First-principles data

According to DFT-r2SCAN, Pd20AgAu3 (space group I4/mmm) has a calculated electronic band gap of 0.00 eV.